Simulation summary

r²SCAN predicts that scandium magnesium carbide (Sc2MgC) (P3m1) has a calculated E_g of 0.00 eV.
r²SCAN gives Zr2BC (R-3m) a magnetization M of 0.00 μB per atom.
r²SCAN predicts that Th3PaC4 (Cm) has a shear modulus μ of 34 GPa and an elastic modulus of 91 GPa.
optB86b-vdW predicts that SrPbSeIF (P4/nmm) has a calculated lowest direct bandgap of 1.02 eV.
r2SCAN+rVV10 predicts that In8CAs7S31F (P1) has a B_0 of 22 GPa.
HSE06 predicts that MgCd2ZnO4 (Imma) has a magnetization M of 0.00 μB per atom.
r²SCAN predicts that Cs3WAsSe3 (Pnma) has a crystallographic density D_x of 4.66 g cm⁻³, an E_compound − E_competing phases of -27 meV/atom and a cohesive energy E_c of 3.55 eV per atom.
r2SCAN+U+rVV10 predicts that the (211) surface plane of copper rhenium oxide (CuReO4) (P-43m) has a surface energy γ of 0.50 J/m^2.
r²SCAN predicts that niobium molybdenum sulfide (NbMoS3) (P6_322) has a crystallographic density D_x of 5.44 g cm⁻³, an E_compound − E_competing phases of 55 meV/atom and a cohesive energy E_c of 5.24 eV per atom.
r2SCAN+rVV10 predicts that CaSnTe2 (P4/nmm) has a magnetization M of 0.00 μB per atom.
r²SCAN predicts that niobium vanadium gold carbide (Nb3V9Au6C8) (P3) has a volume of 12.5 Å3/atom.
HSE06 gives ScGaO3 (C2/m) a minimum vertical separation between the two lowest conduction bands near the CBM (HSE06, up to 5 eV) of 0.69 eV.